First-principles data

When the band of the antisymmetric N-H stretch of NH2 bonded to Si (one mode per cell) at the reacting site after the step NH3(g) → NH2* + H* (at the two atoms of one dimer (bare Si and bare Si)) on bare Si(001)-2×1 (2.4 nm² cell) is calculated with rev-vdW-DF2 (remark: the product may have lower forms), the mean length of the stretching bonds is 1.020 Å.
When the band of the antisymmetric Si-O stretch of O bonded to two Si (one mode per cell) at the reacting site after the step O-H* + Si(nPr)(OMe)3 → O-Si(nPr)(OMe)2* + MeOH on OH-terminated amorphous SiO$_2$ (4.1 OH nm⁻²) (1.5 nm² cell) is calculated with PBEsol (remark: one small patch, and a learned potential made the glass; the product may have lower forms), the mean length of the stretching bonds is 1.623 Å.